SiO2(101) (α-cristobalite) with 4.9 F nm⁻², ligand transfer F* + BI3 → I* + BFI2, which hands I to a top Si atom (originally bonded to 3 O and 1 F), 1.63 nm² cell / r2SCAN+rVV10 / r(I–Si) for the newly formed bond, product 2.40 Å